First-principles data

Within HSE, Te3SeO8 [C2, monoclinic] is found to have a computed smallest direct gap of 4.180 eV.

Within rVV10, TiZrPtS6 [P3m1, trigonal] is found to have a bulk modulus of 44 GPa.